compound  symmetry  system  theory  remark  result
Cl on O's site in amorphous In-Ga-Zn oxide (In:Ga:Zn = 1:3:2)  -  -  HSE06  a learned potential made the glass; not checked against measurements; a lower hop is often missed; one hop doesn't show how mobile it is  spread (standard deviation) across sites of the lowest one-hop diffusion barrier of Cl, charge +1 0.70 eV
non-crystalline In-Zn oxide of metal composition In:Zn = 2:1  -  Zn atom (bonded to 4 O at 1.91 to 2.03 Å), defect-free, quenched sample 8  r2SCAN with semicore states  such values missed their lab check; a learned potential made the glass  ⁶⁷Zn NQCC (C_Q) 22.0 MHz
grain-boundary diffusion of Mn along the (10-11)[1-210] symmetric tilt boundary of hcp Ru  -  -  RPBE  the same calculation in r2SCAN missed its lab check  E<sub>m</sub> of the substitutional Mn–Ru vacancy pair along [1-210] 1.86 eV; E<sub>m</sub> of the substitutional Mn–Ru vacancy pair along [10-1-2] 2.36 eV; diffusion barrier of the Mn interstitial or interstitialcy along [1-210] 0.84 eV; diffusion barrier of the Mn interstitial or interstitialcy along [10-1-2] 2.09 eV
α-quartz SiO2  P3221  Hf on Si's site next to Mg on Si's site, in its lowest form at each charge  HSE06  the pair may not be bound; not checked against measurements  V<sub>rel</sub> (q = -2, E<sub>F</sub> = VBM) 37.5 Å3; relaxation volume in charge state -2 with the Fermi level at the conduction band minimum 3.8 Å3; strain derivative of the defect formation energy, dE_f/dε, for biaxial tension in the (001) plane, q = -2, E<sub>F</sub> at the VBM -168 meV/%; rate of change of the formation energy with uniaxial-stress tensile strain along [100], q = -2, Fermi energy at the valence band edge, lowest value over orientations -116 meV/%; max. dE_f/dε over orientations (uniaxial stress ∥ [100], tensile ε > 0, q = -2, E<sub>F</sub> = E<sub>VBM</sub>) -43 meV/%
amorphous In-Zn oxide (In:Zn = 5:1)  -  O atom (bonded to 2 In and 1 Zn; to 3 In and 1 Zn without the defect; 2.88 Å from the defect) at an O vacancy holding one H (charge -1; as H on metal; the missing O was bonded to 4 In; nearest metals In at 1.9 Å, In at 2.0 Å, In at 2.3 Å, In at 2.9 Å and Zn at 3.7 Å)  HSE06 on r2SCAN geometries  such values missed their lab check; a learned potential made the glass; it may ionize in a larger cell; metals trap two of the electrons, and in HSE06 such forms are almost never as stable as charge +1  ¹⁷O quadrupolar coupling constant C_Q 4.13 MHz
surface dissociation of Pt(CH<sub>3</sub>)(cod)* into Pt(CH<sub>3</sub>)* and cod* on Pt(111)  -  cod: 1,5-cyclooctadiene  optB88-vdW//rev-vdW-DF2  this method puts whole depositions too far uphill  energy of reaction with all species adsorbed separately 0.15 eV
Mo2C  Pbcn  interstitial Na  PBEsol on r2SCAN geometries  not checked against measurements  dissolution energy of Na, referenced to bulk Na 6.70 eV
VSi<sub>2</sub> (vanadium disilicide)  P6<sub>2</sub>22  O<sub>i</sub> migration  PBEsol on rescaled r2SCAN geometries  not checked against measurements; a lower path may have been missed  migration barrier for 3D diffusion without ZPE correction 0.68 eV; activation energy for three-dimensional migration including r2SCAN zero-point energy 0.66 eV
β-gallia  C2/m  Sr substituting for Ga, octahedral Ga site, charge -1, no free-carrier scattering, 1e20 defects/cm³, averaged over directions  PBEsol (partly with r2SCAN force constants) + T-matrix and Boltzmann transport  the same calculation in r2SCAN missed its lab check on dopants that give free carriers; the defect's scattering is probably a little low  κ<sub>lat</sub>(200 K) 18.9 W/(m·K); κ<sub>lat</sub>(400 K) 9.80 W/(m·K); κ<sub>lat</sub>(600 K) 6.76 W/(m·K)
As vacancy near where Al<sub>2</sub>O<sub>3</sub> meets the cation-terminated (001) face of In<sub>0.5</sub>Ga<sub>0.5</sub>As  -  4.9 Å into the In0.5Ga0.5As from interface 1, the upper cation-terminated (001) face of In0.5Ga0.5As against Al2O3, at a site bonded to 2 Ga + 2 In  HSE06  one site in one model; includes a wider rearrangement of the stack; not converged with the cell's size; this method missed its lab check  effective correlation energy U for defect charge q = +2 -0.60 eV; effective correlation energy U for defect charge q = +1 1.41 eV; effective correlation energy U for defect charge q = 0 -0.14 eV; effective correlation energy U for defect charge q = -1 0.47 eV
Ta<sub>2</sub>Si (ditantalum silicide)  I4/mcm  free-standing [001] NW (diameter 0.98 nm), 24 atoms per repeat, as Ta16Si8, 300 K, current along the wire  PBEsol + non-self-consistent spin-orbit coupling on rescaled r2SCAN geometries  not checked against measurements; partly reconstructed from the ideal cut; functionals differ widely on its moments; run without spin, though it may be magnetic  ballistic conductance G<sub>b</sub> 2.94 G₀; ballistic conductance per unit area 0.302 ×10¹⁵ S/m²; ratio of ballistic conductance per cross-sectional area to that of the bulk 0.930; conductivity normalised by its bulk value at the same constant τ 0.252
RuAl (ruthenium monoaluminide)  Pm-3m  Cu_Ru + C_i defect complex, CsCl type structure, 108-site supercell, 3.73 Å apart, sharing 1 host neighbour, C beside 2 Al and 4 Ru  RPBE on rescaled r2SCAN geometries  not checked against measurements  binding energy E<sub>b</sub> (positive values indicate an attractive interaction) -0.138 eV
GaN (gallium mononitride)  -  As–Mg complex (As<sub>N</sub>–Mg<sub>Ga</sub>), charge 0, spin 1/2, about C3v symmetry, nucleus: Ga with 4 N at 1.93 to 2.00 Å, 4.88 Å from the atom with the most spin, mean of 3 alike  r2SCAN on HSE06 geometries  the isotropic part lacks core polarization; in a test radical the isotropic part was over 25% off the all-electron value  A<sub>iso</sub>(⁶⁹Ga) -4.18 MHz; Ga-69 dipolar hyperfine constant A<sub>dip</sub> (A∥ = A<sub>iso</sub> + 2A_dip) 3.27 MHz
the reaction cyclo[C(CH3)(NCH3)N(CH3)SiH]* → SiHC(CH3)(NCH3)2* on Co(0001)  -  -  harmonic transition-state theory on RPBE//rev-vdW-DF2  the barrier may be far too high, as the path may not begin at the reactant's lowest pose; only an estimate, as no saddle converged  log10 of the forward rate constant in s⁻¹ at 200 °C -12.4; log10 of the forward rate constant in s⁻¹ at 300 °C -7.9; log10 of the forward rate constant in s⁻¹ at 400 °C -4.7; 300 °C reverse rate constant, log10(k/s⁻¹) 1.9
amorphous InGaZnO<sub>4</sub> cooled from the melt at 3 K/ps  -  O atom (bonded to 1 In, 1 Ga and 1 Zn; 3.05 Å from the defect) at an O vacancy with one H 2.4 Å away (charge -1; as H on metal; the missing O was bonded to 2 Ga and 1 Zn; the metals nearest to the vacant site are Zn at 1.4 Å, Ga at 1.4 Å, Ga at 2.0 Å, Zn at 3.4 Å and Zn at 3.7 Å)  HSE06 on r2SCAN geometries  such values missed their lab check; a learned potential made the glass; it may ionize in a larger cell; metals trap two of the electrons, and in HSE06 such forms are almost never as stable as charge +1  ¹⁷O quadrupolar coupling constant C_Q 3.57 MHz
gaseous AlCpCl  -  name: chloro(cyclopentadienyl)aluminium  binary-encounter-Bethe (BEB) theory on G0W0 levels//ωB97X-D3(BJ)  not checked against measurements  electron-impact ionisation rate coefficient for Maxwellian electrons at kT = 2 eV 9.7e-16 m³/s; electron-impact ionisation rate coefficient for Maxwellian electrons at kT = 3 eV 6e-15 m³/s; electron-impact ionisation rate coefficient for Maxwellian electrons at kT = 5 eV 3.2e-14 m³/s; electron-impact ionisation rate coefficient for Maxwellian electrons at kT = 10 eV 1.5e-13 m³/s
GaSb (gallium(III) antimonide)  -  O substituting for Sb, net spin 0 μB at charge +1 and 1 μB at charge 0  DD-r2SCAN + one-dimensional multiphonon theory with HSE06 coupling  one charge is never the lowest (negative U); such values missed their lab check badly, and real capture can be far faster  σ<sub>n</sub>(T = 300 K) for direct multiphonon capture of an electron at a defect of charge +1 7.3e-14 cm²
Co(acac)3 adsorbed on Si-terminated CoSi2(111) precovered with 4.0 Si per nm²  -  1.49 nm² cell, acac: acetylacetonate  rev-vdW-DF2  -  net Bader charge of the adsorbate -0.84 e; ΔΦ (after minus before adsorption) -1.14 eV; highest harmonic wavenumber of the adsorbate 3110 cm^-1
V-doped ZnO (P63mc, 1.39% of Zn sites substituted, 5.9×10²⁰ cm⁻³)  -  periodic array of neutral dopants, at the undoped r2SCAN lattice, no spin-orbit coupling  LAK on r2SCAN geometries  not checked against measurements  electron Fermi energy referenced to the conduction band edge 0.816 eV
vapor-phase ligand metathesis of Zr(CH<sub>3</sub>)Cl<sub>3</sub> with Al(CH<sub>3</sub>)<sub>3</sub> giving Zr(CH<sub>3</sub>)<sub>2</sub>Cl<sub>2</sub> and Al(CH<sub>3</sub>)<sub>2</sub>Cl  -  -  ωB97M-V//ωB97X-D3(BJ)  not checked against measurements  Δ<sub>r</sub>H(298 K) 24.1 kJ mol⁻¹; ΔG of reaction at 100 °C and 1 bar 17.3 kJ mol⁻¹; ΔG of reaction at 200 °C and 1 bar 15.5 kJ mol⁻¹; ΔG of reaction at 300 °C and 1 bar 13.7 kJ mol⁻¹; ΔG of reaction at 400 °C and 1 bar 11.8 kJ mol⁻¹
H/Ge(100)-(2×1) with H-Ge-Ge-H dimers  -  etch step (*Ge)Ge(OH)3 + HF(g) → *GeH + GeF(OH)3(g) (HF breaking the last Ge-Ge back bond; once the site has reacted with 2 H2O), 1.28 nm² cell  r2SCAN+rVV10  may include the relief of strain in an etched pit  interatomic distance between the newly bonded Ge and H atoms in the product 1.54 angstrom
amorphous In-Ga-Zn oxide (In:Ga:Zn = 4:1:1)  -  Ga atom (bonded to 5 O; 2.54 Å from the defect) at interstitial H (charge +1; as a hydroxyl; nearest metals Zn at 2.3 Å, Ga at 2.5 Å, In at 2.6 Å, In at 3.4 Å and In at 3.4 Å)  r²SCAN  such values missed their lab check; a learned potential made the glass; includes a lasting rearrangement of the glass  C_Q(⁷¹Ga) 12.7 MHz; asymmetry parameter η of the electric field gradient tensor 0.54
CdTe (cadmium(II) telluride)  -  vacancy–vacancy complex (V<sub>Cd</sub>–V<sub>Cd</sub>), in its lowest form at each charge  r²SCAN  not checked against measurements  lowest principal value of the elastic dipole tensor for q = -2, E<sub>F</sub> = E<sub>VBM</sub> (positive = expansive) -13.2 eV; elastic dipole P<sub>mid</sub> (intermediate eigenvalue, positive for outward expansion of the crystal), charge -2, E<sub>F</sub> = VBM -8.8 eV; highest principal component of the elastic dipole tensor, P<sub>max</sub> (charge state -2, Fermi level at the valence band maximum, positive for expansion of the host) -7.9 eV
clean monoclinic HfO<sub>2</sub>(-111) surface  -  one impact of a neutral 5 eV Cl atom, incident along the normal, on a line that passes 0.80 Å from O 1.2 Å below the top and 1.59 Å from Hf 1.2 Å below the top, slab at 0 K, depths below the host's highest atom, negative above it  r2SCAN molecular dynamics  the total energy wasn't well conserved; one trajectory, not a mean  kinetic energy of the impinging particle at a simulation time of 1.3 fs 5.16 eV; kinetic energy of the impinging particle at a simulation time of 13.1 fs 5.34 eV; kinetic energy of the impinging particle at a simulation time of 24.7 fs 5.58 eV; kinetic energy of the impinging particle at a simulation time of 36.2 fs 5.15 eV; kinetic energy of the impinging particle at a simulation time of 52.1 fs 1.64 eV; kinetic energy of the impinging particle at a simulation time of 59.9 fs 0.31 eV